First-principles data

crystal, symmetry, theory, remark, highest Γ-point phonon frequency [cm-1]
Ti2GeO6, P42/mnm, rigid-ion Morse (force field), without LO-TO splitting, 913
Sc6Sb5Se, C2/m, GGA-PBEsol, without LO-TO splitting, 243
MgTl2SiSe4, I-42m, PET-MAD-S 1.6 (machine-learned potential), without LO-TO splitting, 406
Ca2AuGa, Amm2, GGA-PBEsol, without LO-TO splitting, 196
Nb6Mo5Co, Immm, GGA-PBEsol, without LO-TO splitting, 258
MnFe5Ni4, P4mm, SevenNet-l3i5 (machine-learned potential), without LO-TO splitting, 326
W3Mo2Ni, Amm2, PET-OMat-S (machine-learned potential), without LO-TO splitting, 242
Ru2CoAl3, P4/mmm, GGA-PBEsol, without LO-TO splitting, 388
TiNiAg, I4mm, MACE-MPA-0 (machine-learned potential), without LO-TO splitting, 241
Fr2PdBr6, Fm-3m, PET-MAD-S 1.6+D3(BJ) (machine-learned potential), without LO-TO splitting, 246
Hf3NbC2Si2, P3m1, GGA-PBEsol, without LO-TO splitting, 603
V5Cr3, P4/mmm, SevenNet-l3i5 (machine-learned potential), without LO-TO splitting, 286
MgCd3STe3, R3m, PET-OMat-S (machine-learned potential), without LO-TO splitting, 271
InGa2As2Sb, Imm2, PET-MAD-S 1.6 (machine-learned potential), without LO-TO splitting, 253
BaLaAgS3, P21/m, GGA-PBEsol, without LO-TO splitting, 285
BaRuPtO6, P312, GGA-PBEsol, without LO-TO splitting, 658